Calculated properties

| Formula | Symmetry | System | Method | Remark | Result |
|---|---|---|---|---|---|
| Sr2CN2F2 | P-3m1 | - | HSE06 | - | a-axis length 4.044 Å; cell parameter along the c axis 8.360 Å; density 3.552 g/cm3; average nearest-neighbour interatomic distance 1.954 Å; distance from strontium to the closest atom in its first coordination shell 2.501 Å; maximum first-shell bond length around strontium 2.647 Å |
| Zr2Sn3S7Se3 | P3m1 | - | HSE06+D3(BJ) | - | m_e* 0.52 m₀ |
| SrLaYAg | P4mm | - | PBEsol | - | ΔE_f -0.09 eV atom⁻¹ |
| YSbOS2 | P4/nmm | - | rVV10 | without LO-TO splitting | highest phonon wavenumber at q = 0 (without LO–TO splitting) 515 cm⁻¹ |
| TiSiC2 | P-4m2 | at 1.5 GPa | r2SCAN | - | a-axis length 3.182 Å; cell parameter along the c axis 4.608 Å; density 3.559 g/cm3; average nearest-neighbour interatomic distance 1.937 Å; distance from carbon to the closest atom in its first coordination shell 1.908 Å; maximum first-shell bond length around carbon 2.024 Å |
| TlPbFCl2 | P2_1/m | - | HSE06 | - | calculated smallest direct gap 4.147 eV |
| HgV2O6 | Amm2 | - | r2SCAN+D3(BJ)-ATM | - | calculated E_g 1.58 eV |
| SrIn2I4 | C2/m | at 2 GPa | r2SCAN | - | a-axis length 14.65 Å; length of lattice vector b 4.674 Å; cell parameter along the c axis 10.05 Å; density 5.049 g/cm3; average nearest-neighbour interatomic distance 3.176 Å; distance from indium to the closest atom in its first coordination shell 3.103 Å |
| CaSc2Cu3 | P4/mmm | - | PBEsol | - | DOS within ~0.2 eV of E_F 0.773 states/eV per atom; modulus of rigidity (Hill average) 35.03 GPa; Young's modulus (Voigt–Reuss–Hill average) 90.67 GPa; elastic stiffness c11 109.0 GPa; elastic stiffness c12 55.92 GPa; elastic stiffness c13 51.60 GPa |
| KAuF6 | R-3 | - | r2SCAN+D3(BJ)-ATM | - | calculated E_g 2.78 eV |
| Ca3In2Al | Cmmm | - | PBEsol | without LO-TO splitting | highest phonon wavenumber at q = 0 (without LO–TO splitting) 221 cm⁻¹ |
| ScZrZnCd | I4/mmm | on the lattice of YZrZnCd | HSE06 | - | calculated E_g 0.00 eV |
| In5AlN6 | P3m1 | - | HSE06 | - | calculated smallest direct gap 1.072 eV |
| Hf2RuCu | P4/mmm | - | LDA+SOC | - | DOS within ~0.2 eV of E_F 0.710 states/eV per atom; average v_F 3.400 10⁵ m/s |
| SrTaPt | P4/nmm | - | r2SCAN | - | V/N 25.6 Å³/atom |
| TiAl | Fd-3m | - | HSE06 | doubtful | V/N 16.4 Å³/atom |
| HfAgGa2 | P4/mmm | on the lattice of NbAgGa2 | r2SCAN | - | electrical resistivity at 300 K 12.5 uOhm cm |
| Ag2Zn2AlGaTe6 | P1 | - | HSE06 | - | a-axis length 7.624 Å; length of lattice vector b 7.625 Å; cell parameter along the c axis 7.685 Å; density 5.523 g/cm3; average nearest-neighbour interatomic distance 2.646 Å; distance from aluminum to the closest atom in its first coordination shell 2.576 Å |
| CdSiF6 | Fm-3m | at 16 GPa | LDA | - | average high-frequency dielectric constant 2.014; static refractive index n(0) averaged over directions 1.419; linear birefringence (e-ray index minus o-ray index) 0.000 |
| ordered Sn3.5Ge1.5Pb | P3m1 | - | PET-MAD-S 1.6 (machine-learned potential) | - | ΔE_f 0.08 eV atom⁻¹ |
| Ti2Ge3C5 | P3m1 | - | PBEsol | - | bulk modulus K 176 GPa |
| Ba2CoGa | R3m | - | HSE06 | - | DOS within ~0.2 eV of E_F 0.870 states/eV per atom |
| Sb2SnSe5 | P1 | - | HSE06+D3(BJ) | - | calculated E_g 2.12 eV |
| Ag2SiS3 | Cc | -2% uniaxial strain along [010] | PBEsol | - | lowest optical phonon frequency at Γ (imaginary shown as negative) 28.96 cm⁻¹ |